First-principles data

compound; case; functional; remark; result
2×1-reconstructed Si(001) with all other surface sites terminated by Cl; reaction AlCl3(g) → AlCl2* + Cl* (dissociative adsorption) at the two atoms of one dimer (bare Si and bare Si), cell area 2.36 nm²; HSE06-D3(BJ)//r2SCAN+rVV10; its k-points omit Γ, so the gap may be too wide; "computed band gap of the thin slab before the reaction step (surface states included) 1.56 eV; highest occupied orbital energy E_HOMO of the unreacted slab (vacuum level at zero) -6.31 eV; slab LUMO energy relative to vacuum before the reaction step -4.75 eV; computed thin-slab band gap with surface states for the activated complex 2.29 eV; computed energy gap of the thin slab including surface states with the products bound to the surface 2.29 eV"
amorphous Si3N4 with 4.3 NH2 and 4.3 NH per nm²; etch step (*N)2(*NH)Si(NH2) + HF(g) → (*N)2(*NH)SiF + NH3(g) (HF replacing NH2), at the Si that starts bonded to N at 1.71, N at 1.71, N at 1.81 and N at 1.85 Å, whose 1.71 Å bond breaks, 1.16 nm² cell; HSE06-D3(BJ)//r2SCAN+rVV10; "one patch of a glass that a learned potential made; one site of one small amorphous model; the surface is metastable, as it has a lower form"; "computed initial thin-slab band gap including surface states 4.34 eV; slab valence band maximum (VBM) including surface states, relative to vacuum, before reaction -5.17 eV; lowest unoccupied level of the slab relative to the vacuum level before reaction -0.83 eV"
amorphous SiO2 with 4.1 OH per nm²; reaction O-H* + SiMe3(NHSiMe3) → O-SiMe2(NHSiMe3)* + CH4 (first ligand exchange), 1.45 nm² cell; r2SCAN+rVV10; one patch of a glass that a learned potential made; "computed band gap of the thin slab before the reaction step (surface states included) 6.20 eV; computed band gap of the thin slab after the reaction step (surface states included, any gas-phase product removed) 4.65 eV"
hydroxylated monoclinic ZrO2(-111), with 4.5 bridging OH per nm²; reaction O-H* + WF6 → O-WF5* + HF (first ligand exchange), cell area 1.33 nm²; HSE06-D3(BJ)//r2SCAN+rVV10; -; "computed band gap of the thin slab before the reaction step (surface states included) 5.54 eV; highest occupied orbital energy E_HOMO of the unreacted slab (vacuum level at zero) -7.23 eV; slab LUMO energy relative to vacuum before the reaction step -1.69 eV"
H/Ge(110) at a coverage of one H on every top-layer Ge atom; etch step (*Ge)(*GeH)2GeF + HF(g) + HF(g) → (*Ge)(*GeH)GeF2 + *GeH2 + HF(g) (HF breaking the Ge-Ge chain bond, with a second HF as the proton's relay), cell area 1.36 nm²; HSE06-D3(BJ)//r2SCAN+rVV10; its k-points omit Γ, so the gap may be too wide; "computed initial thin-slab band gap including surface states 2.47 eV; slab valence band maximum (VBM) including surface states, relative to vacuum, before reaction -5.35 eV; lowest unoccupied level of the slab relative to the vacuum level before reaction -2.88 eV; computed electronic band gap of the thin slab in the transition structure, with surface states included 2.18 eV; computed band gap Eg of the thin slab after reaction (surface states included, any gas-phase product removed) 2.41 eV; top of the slab's occupied states relative to vacuum at the end of the step, with any evolved gas removed -5.45 eV"
bare anatase TiO2(101); etch step ClF3(g) → ClF2 (on 1 O) + F (on 1 Ti) (ClF3 breaking its Cl-F bond), 1.16 nm² cell; r2SCAN+rVV10; -; "computed initial thin-slab band gap including surface states 2.89 eV; computed E_gap (thin slab, incl. surface states, products adsorbed) 2.79 eV"
bare AlN(10-10); etch step COF2(g) → COF (on 1 Al and 1 N) + F (on 1 Al) (COF2 breaking its C-F bond), 0.93 nm² cell; HSE06-D3(BJ)//r2SCAN+rVV10; -; "computed initial thin-slab band gap including surface states 3.89 eV; slab valence band maximum (VBM) including surface states, relative to vacuum, before reaction -6.34 eV; lowest unoccupied level of the slab relative to the vacuum level before reaction -2.45 eV; computed E_gap (thin slab, incl. surface states, products adsorbed) 3.98 eV"
(2×1) Si₀.₅Ge₀.₅(100) with one hydrogen atom chemisorbed on each atom of the surface dimers; etch step (*Ge)(*GeH)(*Si)SiH + HF(g) → (*GeH)(*Si)SiHF + *GeH (HF breaking the Si-Ge back bond), initial coordination shell of Si: H at 1.49 Å, Si at 2.36 Å, two Ge at 2.40 and 2.45 Å, rupture of the 2.40 Å bond, supercell area 1.22 nm²; r2SCAN+rVV10; "its k-points omit Γ, so the gap may be too wide; one random arrangement of the alloy"; "computed initial thin-slab band gap including surface states 1.68 eV; computed electronic band gap of the thin slab in the transition structure, with surface states included 1.62 eV; computed E_gap (thin slab, incl. surface states, products adsorbed) 1.76 eV"
Si₂N₂O (amorphous, surface groups per nm²: 1.7 NH₂, 3.4 OH, 3.4 NH); "etch step (*NH)(*O)SiF2 + HCl(g) → (*O)SiClF2···*NH2 (HCl adding across the Si-N back bond; once the site has reacted with 1 HF), before the step, the reacting Si has bonded neighbors F at 1.58 and 1.60 Å, O at 1.62 Å and N at 1.68 Å, simulation cell area 1.18 nm²"; HSE06-D3(BJ)//r2SCAN+rVV10; "its edge-sharing tetrahedra may be unusually reactive; one patch of a glass that a learned potential made; one site of one small amorphous model; other bonds change too; the surface is metastable, as it has a lower form"; computed E_gap (thin slab, incl. surface states, products adsorbed) 5.29 eV
clean Si(001)-2×1, with its top layer of Sb; reaction In (adatom) + Sb (top layer) → In (top layer) + Sb (adatom) (incorporation of an adatom), cell area 2.36 nm²; HSE06-D3(BJ)//r2SCAN+rVV10; "includes a rearrangement of the surface; its k-points omit Γ, so the gap may be too wide"; "computed gap of the thin slab with its surface states (with In as an adatom) 0.51 eV; highest occupied level of the slab (with In as an adatom, relative to vacuum) -4.22 eV; lowest unoccupied level of the slab (with In as an adatom, relative to vacuum) -3.72 eV"
fluorinated wurtzite ZnO(0001), with 5.6 bridging F per nm²; etch step *ZnF2 + HCl(g) → *ZnF2-Cl + H (on 1 F) (HCl splitting its H-Cl bond), 1.08 nm² cell; HSE06-D3(BJ)//r2SCAN+rVV10; the polar slab has an unscreened field; "computed initial thin-slab band gap including surface states 2.91 eV; slab valence band maximum (VBM) including surface states, relative to vacuum, before reaction -7.64 eV; lowest unoccupied level of the slab relative to the vacuum level before reaction -4.73 eV"
otherwise H-passivated 4H-SiC (0001̄) surface; reaction H(g) + SiH3* → SiH2* + H2(g) (abstraction by a radical) at a surface C atom, hydrogen attached to an adjacent carbon atom, in-plane cell area 0.98 nm²; HSE06-D3(BJ)//r2SCAN+rVV10; "its k-points omit Γ, so the gap may be too wide; the saddle may be that of another motion"; computed thin-slab band gap with surface states for the activated complex 3.00 eV